rutile-type IrO₂, Cr_Ir, site fraction 1/8
functional: PBEsol
remark: doubtful
substitutional energy: -3.33 eV

Ta2GaC MAX phase [P63/mmc], V substituting for Ta, 1 in 16
functional: PBEsol
substitutional energy: 0.12 eV